Calculated properties

| compound | space group | system | functional | result |
|---|---|---|---|---|
| chalcopyrite magnesium silicon arsenide | - | neutral Mg vacancy (VMg) | r²SCAN | change in net magnetic moment per vacancy 0.00 μ_B |
| K3GeTe3 | C2/c | - | r2SCAN+rVV10 | calculated density 3.69 g/cm³; signed distance to the hull of all other phases (positive above) -47 meV/atom; cohesive energy 2.99 eV atom⁻¹ |
| Os3 W1 | P6_3/mmc, #194 | - | r²SCAN | shear modulus μ 233 GPa; modulus of elasticity 586 GPa |
| CuGa5Se8 | P-42m | - | an optimally tuned hybrid (PBE-based, with a spin-orbit correction) | offset of the lowest direct gap above the band gap, calculated with the optimally tuned hybrid 0.04 eV |
| CaLa31 | Pm-3m | - | r²SCAN | total magnetic moment per atom 0.00 μ_B/atom |
| As2 Ba1 O6 | C2/c, #15 | - | HSE06 | V/N 14.3 Å^3/atom |
| Al1 Cu1 Hg2 S4 (110) | I-42m, #121 | - | r2SCAN+rVV10 | surface energy 0.55 J/m² |
| Sr2MnSn2O8 | C2/m | - | r2SCAN+U | total magnetic moment per atom 0.00 μ_B/atom |
| Tl2HgSnTe4 | I-42m | neutral Sn vacancy, Sn-rich | r2SCAN+rVV10 | E_form 2.12 eV |
| half-Heusler TiIrSn (111) | - | - | RPBE | RPBE adsorption energy of H -0.74 eV; CO adsorption energy (RPBE) -2.109 eV; RPBE ΔΔE_ads (H − CO) 1.36 eV |
| TiVO4 | C2221 | - | r2SCAN+U+rVV10 | largest atomic magnetic moment 0.81 μ_B; saturation magnetization 0.17 T; energetic preference for ferromagnetism over the lowest-lying alternative ordering 1 meV per magnetic atom |
| Ga8 Pd16 Sb1 Zr7 | Fm-3m, #225 | - | PBEsol | shear modulus μ 8 GPa; modulus of elasticity 24 GPa |